Within DFT (r2SCAN), La2W4Pb3SiC2 (I4mm) is found to have a formation energy per atom of 0.1 eV per atom. Within BEEF-vdW, Ti2SiGe (Pmmm) is found to have a formation energy per atom of -0.5 eV per atom.